According to LDA, a (010)-oriented surface of PbSnSTe [Cm] (t_film = 10.7 Å) has a valence band maximum below the vacuum level of 4.69 eV.
At the PBEsol level, intermetallic WIr₂Co [Ama2] shows a calculated band gap Eg of 0.00 eV.
According to PBEsol+SOC, the yttrium iridium silicide Y₈IrSi₁₅ [P6̄m2] has a D(E) averaged from about 0.4 eV below to about 0.4 eV above EF of 0.410 states/eV per atom.
According to MS0, the lanthanum ruthenium indium boride LaRu₂In₂B [P4/mmm] has a D(E) averaged from about 0.4 eV below to about 0.4 eV above EF of 0.371 states/eV per atom.
According to SOGGA, Ca2Ir2InSn3 [Cm] has a D(E) averaged from about 0.2 eV below to about 0.2 eV above EF of 0.405 states/eV per atom.
According to optB88-vdW, a sheet of HfTaS2Se2 [Cm] (1 layer) has a calculated band gap Eg of 0.00 eV.
At the PET-OMat-S (machine-learned potential) level, the point defect Va(As)⁰ (site 3 of 3) in Ga₇As₆Sb [I4̄m2] (28-atom supercell, referenced to the pure elements) shows a formation energy of 2.63 eV.
According to mBEEF, BaRh2In [R-3m] has a D(E) averaged from about 0.4 eV below to about 0.4 eV above EF of 0.686 states/eV per atom.
At the HSE06 level, the (10-10) surface of CaO [P63/mmc] (10.3 Å film) shows a valence band maximum below the vacuum level of 4.81 eV.
According to r2SCAN, the point defect Pd(In) in zinc-blende InP [F4̄3m] (site fraction 1/16) (remark: doubtful: the moment doesn't fit the electron count, so bands are partly filled on this k-mesh) has a net spin magnetic moment per cell of 1.889 μB and a maximum local spin moment of 0.572 μB.
According to MGGAC, the point defect Va(Ge)⁰ (10-fold site) in ZrNi₃Ge₂Si₂ [Pm] (32 atoms/cell) has a D(E) averaged from about 0.4 eV below to about 0.4 eV above EF of 0.389 states/eV per atom.
At the PBEsol level, the point defect Sb(Ni) in HNiOCl [Cm] (site fraction 1/9) shows a net spin magnetic moment per cell of 15 μB and a maximum local spin moment of 1.490 μB.
According to MACE-MPA-0 (machine-learned potential), Y2FeAl2Ga4 [I4/mmm] has a bulk elastic modulus of 77 GPa.
At the BEEF-vdW level, intermetallic Zr₈OsRu [P1̄] shows a D(E) averaged from about 0.4 eV below to about 0.4 eV above EF of 1.111 states/eV per atom and a ΔE_mix vs. I4/m Zr₄Ru and I4/m Zr₄Os of -0.892 meV/atom.
According to HSE06, a (100)-oriented surface of intermetallic VAu₃ [P4/nmm] (t_film = 9.3 Å) has a work function of 4.65 eV.
At the PET-OMat-S+D3(BJ) (machine-learned potential) level, the point defect Va(Na)⁰ in sodium gold zirconium telluride NaAu₃ZrTe₄ [P4̄3m] (36-atom supercell, referenced to the pure elements) shows a formation energy of 1.16 eV.
According to MACE-MPA-0 (machine-learned potential), the point defect Bᵢ⁰ in Z phase (NbCrN) (24-atom supercell, referenced to the pure elements) has a formation energy of 0.94 eV.
According to HSE12s, a neutral Al interstitial in RuPt2CuAl2 [P-4m2] (24-atom cell) has a D(E) averaged from about 0.4 eV below to about 0.4 eV above EF of 0.386 states/eV per atom.
According to MVS, V4Pd5 [I4/mmm] has a D(E) averaged from about 0.2 eV below to about 0.2 eV above EF of 0.992 states/eV per atom.
At the PET-MAD-S 1.6 (machine-learned potential) level, a (112̄0)-oriented surface of Cd₄ZnSSe₄ [R3m] (t_film = 8.4 Å) shows a surface energy σ of 0.36 J/m2.
At the WC level, the point defect Cuᵢ⁰ in intermetallic Ag₇Cu [I4/mmm] (32 atoms/cell) shows a D(E) averaged from about 0.4 eV below to about 0.4 eV above EF of 0.274 states/eV per atom.
According to PBEsol, intermetallic MgYSc₄ [P4/mmm] has a bulk elastic modulus of 50 GPa.
At the PET-MAD-S 1.6 (machine-learned potential) level, Hf5ZrSi3 [Amm2] shows a transverse acoustic velocity vT in polycrystalline form of 2.668 km s⁻¹ and an elastic Debye temperature θD of 330.8 K.
At the PBEsol level, the hafnium niobium titanium carbide Hf₂Nb₃TiC₆ [C2/m] shows a frequency of the lowest Γ-point optical mode (negative values denote imaginary frequencies) of 132.7 cm-1.